First-principles data

crystal	symmetry	theory	result
ZrNbMo	Imma	r2SCAN meta-GGA	400–700 nm absorption cross section per volume of a sphere in water in the small-particle limit 10 μm²/μm³; 700–1350 nm absorption cross section per volume of a sphere in water in the small-particle limit 3.5 μm²/μm³
C13H23BN2	P21	r²SCAN+rVV10	2p-projected electron count per N site in the occupied bands 3.0; centroid of the occupied N 2p PDOS (E_VBM = 0) -6.09 eV